Calculated properties

amorphous CaMgSi2O6 network, one Ar atom, at one cell's bottleneck, in a ring of 1 Ca, 2 Mg, 3 Si and 6 O atoms, centred 1.12 Å from the nearest atom of the undisturbed glass, closest contact Ar to O 2.60 Å, at the transition state | r²SCAN+rVV10 (remark: a learned potential made the glass; bonds of the glass change) | Bader charge of Ar: -0.02 e | largest displacement of an atom of the glass: 1.61 Å | strain energy of the glass: 1.50 eV